First-principles data

* ScGaAl2O6 in #146, neutral Al(Ga) center, 40-atom cell, μi = μi(pure element): DFT-LDA (remark: doubtful: it includes the strain energy of another functional's geometry) defect formation energy -2.81 eV